Calculated properties

Compound, Symmetry, Functional, Remark, Formation energy [eV per atom]
Al2GaYO6, "Cm, monoclinic", SCAN, doubtful: it includes the strain energy of another functional's geometry, -3.10
RuFe3Sn4, R3, DFT-PBEsol, doubtful, 0.07